First-principles data

compound  system  method  remark  I_IR per cell (E ⊥ surface) [km/mol]
low-cristobalite SiO2(101) (single-silanol coverage: 4.9 nm⁻²)  band of the O-H stretch of weakly hydrogen-bonded OH bonded to Si (the higher in wavenumber of 2 such; 2 modes per cell) at the reacting site before the step O-SiMe3* + WF6 → O-WF5* + SiMe3F (earlier: SiMe3(NMe2) binds at O-H and loses NMe2 as HNMe2), computational cell 1.6 nm² in area  GGA-PBEsol  not checked against measurements  0.4
otherwise H-covered Si(110)  band of the rock of GeH3 bonded to Si (mixed with the motion of the slab's own bonds; 2 modes per cell) at the reacting site after the step Ge2H6(g) → GeH3* + GeH3* (at two bonded surface atoms (bare Si and bare Ge)), 1.3 nm² cell  rev-vdW-DF2  not checked against measurements; the product may have lower forms  1.5